Simulation summary

Crystal & Space group & Method & Result \\
\hline
pyrite-type OsTe$_2$ & - & r2SCANh & formation energy -0.20 eV atom⁻¹ \\
Ca2Co3O8 & P-1 & r2SCAN+U & shear modulus μ 61 GPa; Young's modulus (Y) 160 GPa \\
(105) PaV$_2$Si$_2$C surface & I4/mmm, No. 139 & r2SCAN meta-GGA & surface energy per unit area 1.96 J/m2 \\
RbHf$_2$SbS$_6$ & C2/m, No. 12 & r2SCAN meta-GGA & shear modulus μ 16 GPa; Young's modulus (Y) 40 GPa \\